Task: estimate the optB88-vdW result for Nb2Se3 (P21/m) (+3.6% biaxial strain in the (100) plane).
Answer: DOS near E_F (about ±0.2 eV) 0.547 states/eV per atom

Task: estimate the PBEsol result for Ta3Ru3AgAl (#25) (in the unit cell of Mo3Ru3AgAl).
Answer: DOS near E_F (about ±0.2 eV) 0.697 states/eV per atom, isotropic shear modulus μ (Hill approximation) 100.5 GPa, E_VRH 270.0 GPa, Poisson's ratio from the Hill-averaged bulk and shear moduli 0.344, longitudinal sound speed in the polycrystalline material 5.510 km/s and polycrystalline transverse sound velocity 2.689 km/s

Q: What does r2SCAN give for Hf2FeSi (#63)?
A: The DOS near E_F (about ±0.2 eV) is 0.451 states/eV per atom, the near-E_F spin polarization is 6.47 % and the largest local magnetic moment (spin contribution) is 1.412 μB.

Task: estimate the PBEsol result for NbPd2 (#71) (under uniaxial strain of +3% in the [100] direction, other dimensions fixed).
Answer: DOS near E_F (about ±0.2 eV) 0.638 states/eV per atom, average electron speed at the Fermi level 5.067 10⁵ m/s, E_strain 12.56 meV/atom and σ_uniaxial (tensile > 0) 8.201 GPa

Q: What does vdW-DF-cx give for La2Pd3CuIn4 (#115) (in the unit cell of La2Pd3CuAl4) (remark: doubtful)?
A: The DOS near E_F (about ±0.2 eV) is 0.590 states/eV per atom.

Task: estimate the r2SCAN result for Sc2MnCuC (#123) (remark: not the ground state).
Answer: DOS near E_F (about ±0.2 eV) 0.472 states/eV per atom, near-E_F spin polarization 3.75 % and largest local magnetic moment (spin contribution) 3.117 μB

Q: What does r2SCAN+D3(BJ) give for VTe2 (#160) (under 0.5 GPa)?
A: The DOS near E_F (about ±0.2 eV) is 0.255 states/eV per atom, the average electron speed at the Fermi level is 1.922 10⁵ m/s, the near-E_F spin polarization is 63.45 % and the largest local magnetic moment (spin contribution) is 1.190 μB.

Task: estimate the r2SCAN result for hcp Ta (#194).
Answer: DOS near E_F (about ±0.2 eV) 1.249 states/eV per atom and ΔE relative to Cccm 207.9 meV/atom

Q: What does r2SCAN give for HfWCSi (#160) (under 10 GPa) (remark: doubtful: the average over energy may be far from the value at the Fermi level itself, and can even change the other way)?
A: The DOS near E_F (about ±0.2 eV) is 0.254 states/eV per atom.

Task: estimate the OFR2 result for NiCu2Al3 (#123).
Answer: DOS near E_F (about ±0.2 eV) 0.209 states/eV per atom

Task: estimate the LDA result for PdCu (#123) (in the unit cell of AuCu).
Answer: DOS near E_F (about ±0.2 eV) 0.699 states/eV per atom and average electron speed at the Fermi level 4.568 10⁵ m/s

Q: What does LDA give for LaCo (#194) (+1% (0001) biaxial strain, out-of-plane dimension fixed)?
A: The DOS near E_F (about ±0.2 eV) is 0.741 states/eV per atom, the average electron speed at the Fermi level is 3.469 10⁵ m/s, the near-E_F spin polarization is -0.65 %, the largest local magnetic moment (spin contribution) is 0.622 μB, the E_strain is -12.29 meV/atom and the average in-plane stress (tensile positive) is 1.726 GPa.